First-principles data

formula  symmetry  system  theory  ΔH_f [eV atom⁻¹]
V3Ti2C4  C2/m  -  r2SCAN  -0.74
Cr8Sc7YTe8O48  P-1  -  r²SCAN+U  -2.34
La3C2  R-3m  -  r²SCAN+D4  -0.19
Pd3Te2  Cmcm  -  r2SCAN  -0.34
HgAg2GeTe2S2  Fmm2  no spin  r2SCAN  -0.18
CdBaAsF  P4/nmm  -  HSE06+D3  -2.06
Zn4Pd4Ti3  Immm  -  r2SCAN  -0.50
Ti5LiSb3  P63/mcm  -  r²SCAN+rVV10  -0.50
LaMg7  Immm  -  r²SCAN+rVV10  -0.04
CuMg2GaSe4  I-42m  -  r2SCAN  -0.99
WY3O7  Cmcm  -  r²SCAN+U  -3.46
Sc7Ag2Te2  Imm2  -  r²SCAN+rVV10  -0.58